Simulation summary

crystal	symmetry	system	method	remark	result
CdSnZn2Te4	C2/m, No. 12	biaxially strained by +3% in the (010) plane, cell otherwise fixed	PBEsol	-	electronic density of states near the Fermi level (within about 0.2 eV) 0.180 states/eV per atom; average in-plane stress (tensile positive) 3.384 GPa
Rb2GeF4Br2	I4/mmm	-	PBEsol	-	elastic tensor component C13 10.26 GPa; elastic tensor component C33 21.55 GPa; elastic tensor component C44 3.10 GPa; Poisson's ratio (Voigt–Reuss–Hill average) 0.355; vL (polycrystal) 2.474 km s⁻¹; S-wave velocity of the polycrystalline material 1.174 km s⁻¹
Ge7Si5C2	R3m	-	SevenNet-l3i5 (machine-learned potential)	-	B0 83 GPa
rock-salt NbC	Fm-3m	+0.75% uniaxial strain along [111]	BEEF-vdW	-	electronic density of states near the Fermi level (within about 0.2 eV) 0.377 states/eV per atom; average vF 7.847 10⁵ m/s; elastic strain energy 0.750 meV atom⁻¹; stress along the uniaxial loading direction (positive for tension) 3.072 GPa
GeHf2SiSb2	P-4m2, No. 115	-	PBEsol	-	basal-plane ρλ 13.62 10⁻¹⁶ Ω m²; ρλ figure of merit for c-axis transport 46.23 10⁻¹⁶ Ω m²; Poisson's ratio (Voigt–Reuss–Hill average) 0.198; vL (polycrystal) 4.869 km s⁻¹; S-wave velocity of the polycrystalline material 2.987 km s⁻¹; Debye temperature from elastic wave velocities 362.9 K
ZrIn2Ga	I4/mmm, No. 139	at a pressure of 1 GPa	r2SCAN	-	lowest Γ-point phonon frequency excluding acoustic modes (imaginary reported as negative) 88.59 1/cm
Li3Sc3Ag3AlGa2	Imm2, No. 44	-	PBEsol	-	B0 83 GPa
Fe4Co5	I4/mmm, No. 139	-	r2SCAN	doubtful: it relaxed to a cell whose proportions differ from the given one's by over 8%	net magnetic moment μ 2.26 μ_B/atom